First-principles data

Calculations on a (100) slab of SrI2 (strontium iodide) [Pbca] with r2SCAN yield a surface formation energy of 0.21 J m-2.